{"compound": "Σ17 (410)[001] symmetric tilt grain boundary in fcc Cu", "system": "pulled along its normal at 0 K with the lateral lattice held, 54-site bicrystal 3.6 Å across at its narrowest with boundaries 12 Å apart, 450 eV cutoff, strain counted from the clean bicrystal's length, tension positive", "method": "r2SCAN", "normal stress (at 0% strain) [GPa]": -0.6, "normal stress (at 3% strain) [GPa]": 4.5, "normal stress (at 6% strain) [GPa]": 8.5, "normal stress (at 9% strain) [GPa]": 12.0, "normal stress (at 12% strain) [GPa]": 14.7, "normal stress (at 12.75% strain) [GPa]": 15.0}